Calculated properties

RPBE gives NbNi6Te2 (I4mm) (remark: on (001)) a PZC (RPBE) of -0.64 V and an areal double-layer capacitance Cdl from DFT-RPBE of 13.8 μF/cm². RPBE predicts that Pd4ZnSi (Pmc21) (remark: on (102)) has a PZC (RPBE) of -0.11 V and an areal double-layer capacitance Cdl from DFT-RPBE of 16.7 μF/cm². RPBE gives Ru4ZnP2 (P4/mmm) (remark: on (001)) a PZC (RPBE) of -0.02 V and an areal double-layer capacitance Cdl from DFT-RPBE of 15.1 μF/cm².